r2SCAN+rVV10 run on wurtzite ZnO with 8.33% Ca on the cation sublattice, (0001) film at +1% biaxial strain, one quasi-random Zn44Ca4O48 cell (remark: not checked against measurements) finished: √(C33^D/ρ) = 6.06 km/s
r²SCAN run on (Li, V)-codoped w-AlN with Li on 4.17% and V on 4.17% of cation sites, stress-free, one quasi-random Al44Li2V2N48 cell finished: √(C33^D/ρ) = 10.60 km/s
r2SCAN+rVV10 run on wurtzite Al0.75Sc0.25N with 8.33% B on the cation sublattice, (0001) film at +2% biaxial strain, one quasi-random Al32Sc12B4N48 cell (remark: not checked against measurements) finished: √(C33^D/ρ) = 9.04 km/s
GGA-PBEsol run on wurtzite ZnO with 4.17% Sr on the cation sublattice, stress-free, one quasi-random Zn46Sr2O48 cell (remark: not checked against measurements) finished: √(C33^D/ρ) = 6.18 km/s
r2SCAN+rVV10 run on Al0.75Sc0.25N (wurtzite), Zr content 6.25% of cation sites, compensating cation vacancies 2.08% of cation sites, (0001) film at -3% biaxial strain, one quasi-random Al32Sc12Zr3N48 cell (remark: not checked against measurements) finished: √(C33^D/ρ) = 9.05 km/s
r2SCAN+rVV10 run on selenium-substituted ZnO in the wurtzite structure at an anion-site concentration of 4.17%, stress-free, Zn48O46Se2 cell (remark: not checked against measurements) finished: √(C33^D/ρ) = 6.42 km/s
GGA-PBEsol run on wurtzite GaN with 8.33% B on the cation sublattice, (0001) film at +2% biaxial strain, one quasi-random Ga44B4N48 cell (remark: not checked against measurements) finished: √(C33^D/ρ) = 7.93 km/s
HSE run on (Zn, W)-codoped w-GaN with Zn on 6.25% and W on 2.08% of cation sites, stress-free, one quasi-random Ga44Zn3WN48 cell (remark: not checked against measurements) finished: √(C33^D/ρ) = 7.77 km/s
LDA run on (Mg, Hf)-codoped w-Al0.67Sc0.33N with Mg on 4.17% and Hf on 4.17% of cation sites, stress-free, one quasi-random Al28Sc16Hf2Mg2N48 cell finished: √(C33^D/ρ) = 7.80 km/s
GGA-PBEsol run on wurtzite Al0.75Sc0.25N with Y on 12.5% of the cation sites, stress-free, one quasi-random Al30Sc12Y6N48 cell finished: √(C33^D/ρ) = 8.05 km/s
r²SCAN run on wurtzite Al0.67Sc0.33N with 2.08% In on the cation sublattice, stress-free, one quasi-random Al31Sc16InN48 cell finished: √(C33^D/ρ) = 8.69 km/s
GGA-PBEsol run on hexagonal wurtzite Al0.75Sc0.25N with a cation-site Be fraction of 2.08% and an anion-site O fraction of 2.08%, stress-free, one quasi-random Al35Sc12BeN47O cell finished: √(C33^D/ρ) = 8.98 km/s
r²SCAN run on w-AlN:In with In at 8.33% of cation sites, filling adjacent (0001) cation layers successively, stress-free, Al44In4N48 cell finished: √(C33^D/ρ) = 10.33 km/s
r²SCAN run on wurtzite ZnO with Ca on 8.33% of the cation sites, stress-free, one quasi-random Zn44Ca4O48 cell (remark: not checked against measurements) finished: √(C33^D/ρ) = 6.22 km/s
LDA run on wurtzite Al0.75Sc0.25N with 2.08% Lu on the cation sublattice, stress-free, one quasi-random Al35Sc12LuN48 cell finished: √(C33^D/ρ) = 8.79 km/s
HSE run on wurtzite Al0.75Sc0.25N:Mg (12.5% of cation sites) with compensating N vacancies (4.17% of N sites), stress-free, one quasi-random Al30Sc12Mg6N46 cell finished: √(C33^D/ρ) = 8.63 km/s
HSE run on (Mg, Ti)-codoped w-Al0.67Sc0.33N with Mg on 4.17% and Ti on 4.17% of cation sites, stress-free, one quasi-random Al28Sc16Ti2Mg2N48 cell finished: √(C33^D/ρ) = 8.54 km/s
GGA-PBEsol run on (Mg, Nb)-codoped w-GaN with Mg on 8.33% and Nb on 4.17% of cation sites, stress-free, one quasi-random Ga42Mg4Nb2N48 cell (remark: not checked against measurements) finished: √(C33^D/ρ) = 7.67 km/s
GGA-PBEsol run on wurtzite Al0.67Sc0.33N with 2.08% Y on the cation sublattice, stress-free, one quasi-random Al31Sc16YN48 cell finished: √(C33^D/ρ) = 8.34 km/s
r²SCAN run on wurtzite ZnO:Na (4.17% of cation sites) with compensating O vacancies (2.08% of O sites), stress-free, one quasi-random Zn46Na2O47 cell (remark: not checked against measurements) finished: √(C33^D/ρ) = 6.21 km/s
LDA run on wurtzite AlN with La on 16.7% of the cation sites, with the dopants confined to every second basal plane, stress-free, Al40La8N48 cell finished: √(C33^D/ρ) = 8.73 km/s
r2SCAN+rVV10 run on wurtzite ZnO with Li on 8.33% of the cation sites and In on 8.33% of the cation sites, stress-free, one quasi-random Zn40Li4In4O48 cell (remark: not checked against measurements) finished: √(C33^D/ρ) = 5.77 km/s
GGA-PBEsol run on (Mg, Zr)-codoped w-AlN with Mg on 16.7% and Zr on 16.7% of cation sites, (0001) film at -3% biaxial strain, one quasi-random Al32Mg8Zr8N48 cell (remark: not checked against measurements) finished: √(C33^D/ρ) = 9.00 km/s
GGA-PBEsol run on wurtzite-type AlN containing O at 6.25% of anion sites and charge-balancing cation vacancies at 2.08% of cation sites, (0001) film at +3% biaxial strain, Al47N45O3 cell (remark: not checked against measurements) finished: √(C33^D/ρ) = 9.81 km/s
GGA-PBEsol run on wurtzite Al0.75Sc0.25N with Be on 18.8% of the cation sites and compensating vacancies on 6.25% of the N sites, stress-free, one quasi-random Al27Sc12Be9N45 cell finished: √(C33^D/ρ) = 8.21 km/s
GGA-PBEsol run on wurtzite AlN with In on 16.7% of the cation sites, (0001) film at +3% biaxial strain, one quasi-random Al40In8N48 cell (remark: not checked against measurements) finished: √(C33^D/ρ) = 8.73 km/s
GGA-PBEsol run on GaN (wurtzite), Ti content 12.5% of cation sites, compensating cation vacancies 4.17% of cation sites, stress-free, one quasi-random Ga40Ti6N48 cell (remark: not checked against measurements) finished: √(C33^D/ρ) = 7.40 km/s
HSE run on (Ca, Hf)-codoped w-Al0.67Sc0.33N with Ca on 8.33% and Hf on 8.33% of cation sites, stress-free, one quasi-random Al24Sc16Hf4Ca4N48 cell finished: √(C33^D/ρ) = 7.38 km/s
GGA-PBEsol run on (Ca, Ti)-codoped w-AlN with Ca on 16.7% and Ti on 16.7% of cation sites, (0001) film at -2% biaxial strain, one quasi-random Al32Ca8Ti8N48 cell (remark: not checked against measurements) finished: √(C33^D/ρ) = 9.02 km/s
GGA-PBEsol run on wurtzite AlN with 41.7% Sc on the cation sublattice, (0001) film at +1% biaxial strain, one quasi-random Al28Sc20N48 cell (remark: not checked against measurements) finished: √(C33^D/ρ) = 7.84 km/s
r²SCAN run on wurtzite AlN with Mg on 12.5% of the cation sites and Sn on 12.5% of the cation sites, stress-free, one quasi-random Al36Mg6Sn6N48 cell finished: √(C33^D/ρ) = 9.44 km/s
r²SCAN run on (Zn, Sn)-codoped w-GaN with Zn on 8.33% and Sn on 8.33% of cation sites, stress-free, one quasi-random Ga40Zn4Sn4N48 cell (remark: not checked against measurements) finished: √(C33^D/ρ) = 7.71 km/s